First-principles data

1. YCrO4 (yttrium chromate(V)) (#141): HSE06 hybrid DFT largest on-site spin moment 0.992 μB